Computed values

compound  space group  system  method  remark  result
TiB2  No. 191  vanadium interstitial defect  RPBE on r2SCAN geometries  not checked against measurements; may not be converged with the cell's size  solution energy of V relative to bulk V 9.71 eV
extra Sc atom in organosilicate glass (SiCOH) with one methyl group to each Si  -  in charge state +2, E_F = (E_VBM + E_CBM)/2, averaged over the most favourable site per cell  DD-PBE0 on r2SCAN geometries  not checked against measurements; the glass is a bond-switching model  insertion energy relative to an isolated Sc atom -3.51 eV
TaC  No. 225  Sn_C, chemical potentials bounded by the elemental phases or spontaneous vacancy formation, competing compounds not considered  optB86b-vdW on r2SCAN geometries  not checked against measurements  defect formation energy of dissolved Sn, Ta-rich chemical potentials, bulk Sn reference 7.81 eV; defect formation energy of dissolved Sn, C-rich chemical potentials, bulk Sn reference 8.40 eV
borosilicate glass with a 4:15 molar ratio of boron to silicon (model composition Si30B8O72)  -  one N2 molecule, guest in the most stable position of one cell, its centre 3.22 Å from the nearest atom of the empty glass, nearest guest–host pair N–O at 3.06 Å  rev-vdW-DF2 on r2SCAN+rVV10 geometries  not checked against measurements; the glass is a bond-switching model  ΔE_sol (free gas → dissolved state, negative if exothermic) -0.28 eV
NbC  No. 225  Ir_C  optB86b-vdW on r2SCAN geometries  not checked against measurements  heat of solution of iridium (references: bulk Ir, diamond-phase carbon) 4.29 eV
Ti3SiC2  P63/mmc  Ca on Si's site  optB86b-vdW on r2SCAN geometries  not checked against measurements  solution energy of Ca relative to bulk Ca and bulk Si 2.66 eV
TiSi2  No. 63  Sb_Si, energetically preferred site among the inequivalent ones  PBEsol on r2SCAN geometries  not checked against measurements  solution energy of Sb relative to bulk Sb and bulk Si 1.70 eV
HfB2  No. 191  Ag_B, chemical potentials bounded by the elemental phases or spontaneous vacancy formation, competing compounds not considered  PBEsol on r2SCAN geometries  not checked against measurements; may not be converged with the cell's size  defect formation energy of dissolved Ag, Hf-rich chemical potentials, bulk Ag reference 4.25 eV; defect formation energy of dissolved Ag, B-rich chemical potentials, bulk Ag reference 5.86 eV
ScAl  Pm-3m  Cr on Al's site, rich limits set by the pure elements or spontaneous vacancies, ignoring other compounds  r2SCAN  not checked against measurements  defect formation energy of dissolved Cr, Sc-rich chemical potentials, bulk Cr reference -0.07 eV; defect formation energy of dissolved Cr, Al-rich chemical potentials, bulk Cr reference 0.91 eV
IrO2  No. 136  La_Ir, chemical potentials bounded by the elemental phases or spontaneous vacancy formation, competing compounds not considered  r2SCAN  not checked against measurements  defect formation energy of dissolved La, Ir-rich chemical potentials, bulk La reference -3.66 eV; defect formation energy of dissolved La, O-rich chemical potentials, bulk La reference -6.52 eV
Ni3Si  Pm-3m  W on Si's site, rich limits set by the pure elements or spontaneous vacancies, ignoring other compounds  optB86b-vdW on r2SCAN geometries  not checked against measurements  defect formation energy of dissolved W, Ni-rich chemical potentials, bulk W reference -0.28 eV; defect formation energy of dissolved W, Si-rich chemical potentials, bulk W reference 1.53 eV
Al2Pt  No. 225  B_i, most stable site, B takes a site of Pt and pushes that atom out, B next to 8 Al, host Pt displaced off the lattice sites, B taken from α-rhombohedral B  r2SCAN  not checked against measurements; the lowest interstitial has a host atom off its site, which may take a high barrier to reach; in the undisturbed crystal it would dissolve less, bind to vacancies much more strongly and perhaps move faster  energy of solution ΔE_sol (ZPE not included) 1.47 eV
NbSi2  P6222  Mg on Si's site, rich limits set by the pure elements or spontaneous vacancies, ignoring other compounds  RPBE on r2SCAN geometries  not checked against measurements  defect formation energy of dissolved Mg, Nb-rich chemical potentials, bulk Mg reference 0.59 eV; defect formation energy of dissolved Mg, Si-rich chemical potentials, bulk Mg reference 1.38 eV
Al3Nb  No. 139  Na_Al, lowest-energy inequivalent site, rich limits bounded by the elemental phases or spontaneous vacancy formation, competing compounds not considered  RPBE on r2SCAN geometries  not checked against measurements  defect formation energy of dissolved Na, Nb-rich chemical potentials, bulk Na reference 1.99 eV; defect formation energy of dissolved Na, Al-rich chemical potentials, bulk Na reference 2.55 eV
AlOs  No. 221  Ta_Al  RPBE on r2SCAN geometries  not checked against measurements  solution energy of Ta relative to bulk Ta and bulk Al -0.67 eV
W  Pm-3n  Li on W's site, the lowest of the inequivalent sites  optB86b-vdW on r2SCAN geometries  not checked against measurements  solution energy of Li relative to bulk Li 1.97 eV
Ni2Al3  P-3m1  Cr on Ni's site  optB86b-vdW on r2SCAN geometries  not checked against measurements  solution energy of Cr relative to bulk Cr and bulk Ni 2.59 eV
VSi2  No. 180  V_Si–O complex, O with 1 Si and 2 V neighbors, incl. Si vacancy formation, μ_O from H2O with H2 as product, μ_Si from pure Si  PBEsol on rescaled r2SCAN geometries  not checked against measurements  energy of solution ΔE_sol (ZPE not included) 3.31 eV; ΔE_sol (with r2SCAN ZPE correction) 3.09 eV
IrSi  No. 62  V_Ir–Cl complex, Cl neighbouring 4 Si and 1 Ir, vacancy creation included, Cl from HCl precursor giving off H2, Ir removed to its elemental phase  RPBE on rescaled r2SCAN geometries  not checked against measurements  energy of solution ΔE_sol (ZPE not included) 4.31 eV; ΔE_sol (with r2SCAN ZPE correction) 4.32 eV
TiAl3  I4/mmm  K on Ti's site  RPBE on r2SCAN geometries  not checked against measurements  solution energy of K relative to bulk K and bulk Ti 5.20 eV
Ti₅Si₃ (pentatitanium trisilicide)  P6₃/mcm, No. 193  K at the Ti position, the lowest of the inequivalent sites, rich limits set by the pure elements or spontaneous vacancies, ignoring other compounds  r2SCAN  not checked against measurements  defect formation energy of dissolved K, Ti-rich chemical potentials, bulk K reference 5.35 eV; defect formation energy of dissolved K, Si-rich chemical potentials, bulk K reference 4.05 eV
amorphous SiOₓ with x = 1.5 (modelled as Si44O66)  -  one NH3 molecule, at one cell's lowest site, centred 2.34 Å from the nearest atom of the undisturbed glass, closest contact N to Si 2.04 Å  PBE0-D3(BJ) on r2SCAN+rVV10 geometries  not checked against measurements; the glass is a bond-switching model  ΔE_sol (free gas → dissolved state, negative if exothermic) -0.66 eV
V2AlC  P63/mmc  Pt on V's site  PBEsol on r2SCAN geometries  not checked against measurements  solution energy of Pt relative to bulk Pt and bulk V 1.85 eV
additional tin atom in the amorphous Ta3N5 matrix  -  in charge state +2, E_F = (E_VBM + E_CBM)/2, averaged over the most favourable site per cell  r2SCAN  not checked against measurements; a learned potential made the glass  solution energy relative to bulk Sn -0.71 eV; insertion energy relative to an isolated Sn atom -3.84 eV
Pd2Si  P-62m  interstitial Mg  RPBE on r2SCAN geometries  not checked against measurements  solution energy of Mg relative to bulk Mg -0.32 eV
Ta2C  P-3m1  Ca on Ta's site, rich limits set by the pure elements or spontaneous vacancies, ignoring other compounds  PBEsol on r2SCAN geometries  not checked against measurements  defect formation energy of dissolved Ca, Ta-rich chemical potentials, bulk Ca reference 3.55 eV; defect formation energy of dissolved Ca, C-rich chemical potentials, bulk Ca reference 2.55 eV
ZrSi2  No. 63  Li_Zr, chemical potentials bounded by the elemental phases or spontaneous vacancy formation, competing compounds not considered  r2SCAN  not checked against measurements  defect formation energy of dissolved Li, Zr-rich chemical potentials, bulk Li reference 2.05 eV; defect formation energy of dissolved Li, Si-rich chemical potentials, bulk Li reference 0.47 eV
W2C  No. 162  V_W–F complex, F coordination: 3 W + 1 C, incl. E_f of the W vacancy, μ_F from F2(g), μ_W from elemental W  r2SCAN  not checked against measurements  energy of solution ΔE_sol (ZPE not included) -0.66 eV; E_sol (with ZPE) -0.64 eV
VN  No. 187  Pd_N  r2SCAN  not checked against measurements  E_sol(Pd) vs. bulk Pd and N2 9.91 eV
additional platinum atom in the amorphous Ni60Nb40 matrix  -  initially placed in the largest voids and relaxed, averaged over sites  RPBE on r2SCAN geometries  not checked against measurements; a learned potential made the glass  solution energy relative to bulk Pt -0.52 eV; saddle-point solution energy of the lowest-barrier hop vs. bulk Pt 0.84 eV
an extra Li atom in amorphous Ru80P20  -  relaxed from the largest voids, mean over sites  PBEsol on r2SCAN geometries  not checked against measurements; a learned potential made the glass  solution energy relative to bulk Li -0.08 eV; saddle-point solution energy of the lowest-barrier hop vs. bulk Li 1.27 eV
AlNi  No. 221  Os_Ni, chemical potentials bounded by the elemental phases or spontaneous vacancy formation, competing compounds not considered  PBEsol on r2SCAN geometries  not checked against measurements  defect formation energy of dissolved Os, Ni-rich chemical potentials, bulk Os reference 0.71 eV; defect formation energy of dissolved Os, Al-rich chemical potentials, bulk Os reference -0.41 eV